Computed values

| crystal | symmetry | experiment | functional | remark | result |
|---|---|---|---|---|---|
| Fe3Ni2 | P4/mmm | Fe0.6Ni0.4 (alloy, Fm-3m): ordered moment 2.44 μB (polycrystal, for Fe, 298 K, disordered, neutron scattering) | MGGAC | - | density of states within about 0.2 eV of the Fermi energy 0.674 states/eV per atom; spin polarisation near the Fermi level -62.49 %; maximum spin magnetic moment on a single atom 2.968 Bohr magnetons |
| scandium tantalum niobium oxide Sc2TaNbO8 | Pnc2, orthorhombic | - | DFT (PBEsol) | doubtful | hole effective mass (harmonic mean over directions) 1.932 m_0 |